Calculated properties

PET-OMat-S (machine-learned potential) run on Ti₂Co₄AgAl (space group Cmmm) finished: bulk modulus B_0 = 158 GPa
MACE-MPA-0+D3(BJ) (machine-learned potential) run on In3GaSe4 (space group Pm) finished: min. optical phonon freq. at Γ (imag. as negative) = 18.05 cm^-1
PET-OMat-S+D3(BJ) (machine-learned potential) run on HfSSe (space group P2/m) finished: atomic volume = 23 A^3/atom
rev-vdW-DF2 run on WSSe (space group Imm2), freestanding sheet, 2-layer (remark: doubtful) finished: CBM effective mass = 0.49 m0